| Compound | Space group | System | Functional | CBM effective mass [m_e] |
|---|---|---|---|---|
| rhombohedral K2TaNbO6 | R3m | (0001)-plane biaxial strain: +4.5%, cell clamped out of plane | RPBE | 1.71 |